1. Sc_Ir in IrAl(110) (Al/Ir-terminated, site depth 2.3 Å): rev-vdW-DF2 height of Sc above the clean surface's top atoms -1.94 Å, displacement of Sc from the lattice site 0.41 Å, distance from Sc to the nearest Ir 2.65 Å, distance from Sc to the nearest Al 2.75 Å, Bader charge of Sc 1.33 e, largest displacement of a host atom 0.42 Å
2. outward diffusion of B at the stepped Ir(211) surface, 1.4 B atoms/nm², from its most stable site 2.15 to 4.3 Å deep to that up to 2.15 Å deep: rev-vdW-DF2 + harmonic transition-state theory (remark: not checked against measurements) log10 of the rate constant in s⁻¹ (200 °C) -4.8, log10 of the rate constant in s⁻¹ (300 °C) -1.7, log10 of the rate constant in s⁻¹ (400 °C) 0.6
3. Al-substituting Nb at the [001] symmetric tilt Σ5 (310) grain boundary in CsCl-type RhAl, preferred segregation site, areal solute density 1/0.84 nm⁻²: DFT-r2SCAN shortest Nb-Rh distance from the solute 2.68 Å, shortest Nb-Al distance from the solute 3.01 Å, Hirshfeld magnetic moment of the Nb solute 0.00 μB, Voronoi volume of the Nb solute 16.0 Å³
4. polar orthorhombic (Pca21) HfO$_{2}$ with Er on 6.25% of the cation sites and compensating vacancies on 1.56% of the O sites, (111)-oriented film at -2% epitaxial strain, biaxial, one Hf$_{30}$Er$_{2}$O$_{63}$ special quasirandom structure, uniform switching in which polar layers become spacers and vice versa: DFT-r2SCAN (remark: the same calculation in r2SCAN+rVV10 missed its lab check; real films switch at far lower fields) intrinsic coercive field from the path's steepest slope (forward) 11.9 MV/cm, intrinsic coercive field from the path's steepest slope (backward) 10.4 MV/cm
5. low-density non-crystalline InGaZnO$_{4}$ (mass density 4.75 g/cm³), O atom (neighbours Ga at 1.80 Å (which has 4 O), In at 2.17 Å (5 O), In at 2.29 Å (5 O)), quenched sample no. 6, free of defects, convolved with a 1 eV broadening function, energies calibrated on the observed peak of ZnO: r2SCAN with a full core hole (remark: such values missed their lab check; a learned potential made the glass) onset of the O K-edge absorption (where the cross-section reaches 0.25 Mb) 531.15 eV, centroid of the O K-edge absorption (over 528 to 548 eV) 538.39 eV, peak energy of the O K-edge absorption (1st of 3 peaks) 532.7 eV, peak energy of the O K-edge absorption (2nd of 3 peaks) 538.7 eV, peak energy of the O K-edge absorption (3rd of 3 peaks) 543.8 eV
6. ordered Hf$_{0.5}$Zr$_{0.5}$O$_{2}$ [Pc, no. 7], complex formed by a Ga atom occupying a Hf lattice site and an O vacancy, O site, 2 Hf + 1 Zr neighbours at a mean 2.11 Å, net moment 0 μB at charge -1 and 1 μB at charge -2: DFT-r2SCAN (remark: the host also self-traps holes; such energies were too low in their lab check) vertical emission energy if radiative (hole capture at charge -2) 3.44 eV
7. a-In-Zn-O (cation ratio In:Zn = 1:1), Zn atom (bonded to 4 O; 3.37 Å from the defect) at interstitial H (charge -1; as a hydroxyl; nearest metals Zn at 2.4 Å, Zn at 2.5 Å, Zn at 2.6 Å, Zn at 2.8 Å and In at 3.3 Å): HSE06 on r2SCAN geometries (remark: such values missed their lab check; a learned potential made the glass; it may ionize in a larger cell; metals trap two of the electrons, and in HSE06 such forms are almost never as stable as charge +1) quadrupole coupling C_Q of ⁶⁷Zn 19.4 MHz
8. amorphous mixed oxide of indium, gallium and zinc in the atomic proportions 5:1:6, In atom (neighbours O at 2.12, 2.17, 2.18 and 2.20 Å; H at 1.86 Å; nearest metal Zn at 3.17 Å; 1.86 Å from the defect) at an O vacancy with one H 2.0 Å away (charge -1; as H on metal; the missing O was bonded to 1 In, 1 Ga and 1 Zn; the metals nearest to the vacant site are Zn at 1.6 Å, Ga at 1.7 Å, In at 2.3 Å, Zn at 3.4 Å and In at 3.4 Å): DFT-r2SCAN (remark: such values missed their lab check, which had only other elements; a learned potential made the glass; it may ionize in a larger cell; metals trap two of the electrons, and in HSE06 such forms are almost never as stable as charge +1) quadrupole coupling C_Q of ¹¹⁵In 166 MHz, field-gradient asymmetry η 0.80
9. amorphous In-Ga oxide (In:Ga = 1:2), Ga atom (bonded to 5 O; 3.50 Å from the defect) at an O vacancy (charge +2; the missing O was bonded to 3 Ga; nearest metals Ga at 1.9 Å, Ga at 2.2 Å, Ga at 2.6 Å, In at 2.8 Å and Ga at 3.1 Å): HSE06 on r2SCAN geometries (remark: such values missed their lab check; a learned potential made the glass; includes a lasting rearrangement of the glass) quadrupole coupling C_Q of ⁷¹Ga 17.3 MHz
10. attack of H$_{2}$O$_{2}$ on the oxidized zirconium nitride surface model Zr(OH)$_{3}$-NHZr(OH)$_{3}$ in water that cleaves Zr–N and leaves O–O intact, plus 3 explicit H2O, etchant conc. 1 M, route beginning with attachment of the incoming group to the metal: r2SCAN-D4/SMD//B3LYP-D4 (remark: this method missed its lab check; in ωB97M-V/SMD it lies below a neighboring minimum, so is no barrier from that side; includes the metal's uptake of water; the metal may hold too few waters; forms with a further bridge, which can be much lower, were left out) Gibbs energy of the third transition state relative to the separated reactants (H transfer, 25 °C) -167.5 kJ/mol
11. zinc-blende ZnS [F$\bar{4}$3m, no. 216], Ag interstitial defect: G0W0 from r2SCAN + r2SCAN relaxation energies (remark: a lower state may be missing; less sure for a partly filled d or f shell; the host's gap may be too narrow; not converged with the cell's size; not checked against measurements) transition level above valence band (+1/-1) 3.46 eV
12. cubic ZnTe, As atom occupying a Zn lattice site, charge state +1, free-carrier scattering neglected: HSE06 (partly with r2SCAN force constants) + T-matrix and Boltzmann transport (remark: the same calculation in r2SCAN missed its lab check on dopants that give free carriers; the defect's scattering is probably a little low; from a small supercell, whose images affect the defect strongly) lattice thermal conductivity at 300 K (1e17 defects/cm³) 17.9 W/(m K), lattice thermal conductivity at 300 K (1e18 defects/cm³) 17.3 W/(m K), lattice thermal conductivity at 300 K (1e19 defects/cm³) 14.2 W/(m K), lattice thermal conductivity at 300 K (1e20 defects/cm³) 8.18 W/(m K), lattice thermal conductivity at 300 K (1e21 defects/cm³) 3.17 W/(m K)